Computed values

According to r2SCAN+rVV10, one He atom in non-crystalline Sc2O3 (at one cell's bottleneck, in a ring of 3 Sc and 3 O atoms, centred 1.82 Å from the nearest atom of the undisturbed glass, closest contact He to Sc 1.92 Å) (remark: a learned potential made the glass) has a hop length of 3.7 Å, a maximum host-atom displacement between the endpoints of the migration step of 0.8 Å, a saddle-point energy of that single hop relative to its higher-energy endpoint (lower-precision settings) of 0.87 eV and an activation energy for that single hop out of the deeper well (coarser computational settings) of 1.04 eV.

At the r2SCAN+rVV10 level, one H2 molecule in non-crystalline La2Si2O7 (at one cell's bottleneck, in a ring of 3 La, 2 Si and 5 O atoms, centred 1.97 Å from the nearest atom of the undisturbed glass, closest contact H to O 1.99 Å) (remark: a learned potential made the glass; bonds of the glass change; the barrier is only a lower bound for its path; a lower path may be missing) shows a hop length of 1.3 Å, a maximum host-atom displacement between the endpoints of the migration step of 2.0 Å, a saddle-point energy of that single hop relative to its higher-energy endpoint (lower-precision settings) of 0.24 eV and an activation energy for that single hop out of the deeper well (coarser computational settings) of 0.47 eV.

At the r2SCAN+rVV10 level, one H2 molecule in non-crystalline GeSe2 (at the bottleneck of one simulation cell, centered 2.29 Å from the nearest atom of the unperturbed glass, shortest guest–host contact H···Se 2.49 Å) (remark: a learned potential made the glass) shows a hop length of 4.5 Å, a maximum host-atom displacement between the endpoints of the migration step of 0.3 Å, a saddle-point energy of that single hop relative to its higher-energy endpoint (lower-precision settings) of 0.26 eV and an activation energy for that single hop out of the deeper well (coarser computational settings) of 0.33 eV.

At the r2SCAN+rVV10 level, one NO molecule in SiO2 (amorphous, densified) (at one cell's bottleneck, in a ring of 10 Si and 10 O atoms, centred 2.04 Å from the nearest atom of the undisturbed glass, closest contact N to O 2.23 Å) (remark: the glass is a bond-switching model; the search can miss sites where the gas takes an electron or reacts) shows a hop length of 4.5 Å, a maximum host-atom displacement between the endpoints of the migration step of 0.5 Å, a saddle-point energy of that single hop relative to its higher-energy endpoint (lower-precision settings) of 0.09 eV and an activation energy for that single hop out of the deeper well (coarser computational settings) of 1.53 eV.